Calculated properties

Au substituting for Si at the Σ13 (510)[001] symmetric tilt grain boundary in diamond-cubic Si, substituting for Si 0.9 Å from the boundary plane, charge 0, one solute atom per 1.51 nm²; r²SCAN (remark: not checked against measurements); segregation energy from a substitutional site in bulk Si (negative if bound): -0.73 eV